[rev-vdW-DF2] reaction Ir(C2H4)2(acac)* + H* → Ir(C2H4)2* + Hacac* on Ir(211) precovered with 5.5 H per nm², 1.82 nm² cell, Hacac: acetylacetone (enol), acac: acetylacetonate (remark: the barrier may be too low, as DFT didn't follow the whole path; DFT didn't follow the whole path): Ir-O distance in the transition state (breaking bond) = 2.20 Å, O-H distance in the transition state (forming bond) = 1.32 Å, magnitude of the transition state's imaginary frequency (rigid slab) = 1282 cm-1, net Bader charge on the adsorbate in the transition state = 0.15 e, zero-point correction to the forward barrier = -0.09 eV